First-principles data

zinc-blende indium nitride, biaxially strained by +0.8% in the (001) plane
functional: PET-OMat-S+D3(BJ) (machine-learned potential)
min. optical phonon freq. at Γ (imag. as negative): 440.5 cm⁻¹

Sc2Se2Te (Immm)
functional: LDA
min. optical phonon freq. at Γ (imag. as negative): 52.75 cm⁻¹

Hf5Ni (P4/mmm), on the lattice of Hf5Pd
functional: MACE-MPA-0 (machine-learned potential)
min. optical phonon freq. at Γ (imag. as negative): 43.14 cm⁻¹

tetragonal Co2B (dicobalt boride) (#140)
functional: r²SCAN
min. optical phonon freq. at Γ (imag. as negative): 151.3 cm⁻¹

Ti2CuGe (P4/mmm)
functional: optB88-vdW
min. optical phonon freq. at Γ (imag. as negative): 106.7 cm⁻¹

orthorhombic Cs2Li4PSb (#25)
functional: PBEsol+D3(BJ)+SOC
min. optical phonon freq. at Γ (imag. as negative): 32.82 cm⁻¹

fluorite-type PtSn2
functional: optB86b-vdW
min. optical phonon freq. at Γ (imag. as negative): 126.7 cm⁻¹

hexagonal TaRuCo (#194), under 6 GPa pressure
functional: r²SCAN
min. optical phonon freq. at Γ (imag. as negative): 95.67 cm⁻¹